Compound & Symmetry & Case & Functional & V/N [A^3/atom] \\
\hline
monoclinic PdAlTe$_{4}$ & C2/m, #12 & -2.4% biaxial strain in the (001) plane & r²SCAN & 26.2 \\
CdAt2 & P42/nmc & - & HSE06+D3 & 45.3 \\